crystal & space group & method & computed band gap [eV] \\
\hline
HfAuGa intermetallic & #216 & PBEsol & 0.6 \\